r2SCAN predicts that Ge (Fd-3m) substitutionally doped with 1.4×10²¹ cm⁻³ B (3.12 at.%) (periodically repeated neutral impurity with -43m point symmetry, at the pure host's r2SCAN lattice constants) (remark: not checked against measurements) has an average B nearest-neighbor distance of 2.164 angstrom, a displacement of the B atom from its ideal lattice site of 0.00 angstrom and an avg. NN bond length of the replaced host atom (undoped) of 2.458 angstrom.